With DFT (PBE), we obtain for B2 AlIr (remark: doubtful) an average band velocity magnitude at E_F of 3.611 10⁵ m/s.
Calculations on Zr2Hf2GeO10 in R-3m with MACE-MPA-0 (machine-learned potential) (remark: without LO-TO splitting) yield a highest-frequency Γ mode without LO–TO splitting of 608 1/cm.
Calculations on La3BePS4 in P-43m (+1.2% (111) biaxial strain) with DFT (PBEsol) yield a computed electronic band gap of 1.5 eV.
Calculations on HfTi3Si4 in Pm (-1.5% biaxial strain in the (001) plane) with MS2 yield a DOS near E_F (about ±0.2 eV) of 0.275 states/eV per atom.
Calculations on face-centered cubic Pd (-3% (001) biaxial strain) with r2SCAN meta-GGA yield a DOS near E_F (about ±0.2 eV) of 1.931 states/eV per atom, an average band velocity magnitude at E_F of 3.089 10⁵ m/s, a strain energy per atom of 11.88 meV/atom and an average in-plane stress (tensile positive) of -4.562 GPa.
With DFT (PBE), we obtain for TeMoO6 in P4mm (on the lattice of WMoO6) (remark: doubtful) a lowest ω_opt(Γ) (< 0 if imaginary) of -122.8 1/cm.
With rev-vdW-DF2, we obtain for Ti3WSe2Te6 in P3m1 a volumetric mass density of 6.846 g/cc, a mean distance to the closest neighbouring atom of 2.722 Å, a unit-cell edge length a of 3.609 Å, a length of lattice vector c of 26.91 Å and an average Ti-site bond length (6 nearest neighbors) of 2.714 Å.
With SevenNet-l3i5 (machine-learned potential), we obtain for PtCo2RuSi8 in P4/mmm (remark: doubtful: it relaxed to a cell whose proportions differ from the given one's by over 8%) a ΔE_f of -0.5 eV/atom.
Calculations on ordered MoTe0.5S1.5 in Cm (uniaxial strain ∥ [001]: +2%) with PBE+D3(BJ) yield an electron band mass of 0.61 m₀.
With r2SCAN meta-GGA, we obtain for InAlO3 in Pm-3m a DOS near E_F (about ±0.2 eV) of 0.169 states/eV per atom.
Calculations on BiLiO2 in P4mm with vdW-DF2 yield a direction-averaged hole mass m_h (harmonic mean) of 1.367 m₀.
Calculations on NiV2 in Fm-3m (pressure: 3 GPa) with DFT-LDA yield a volume per atom of 13 Å³ per atom.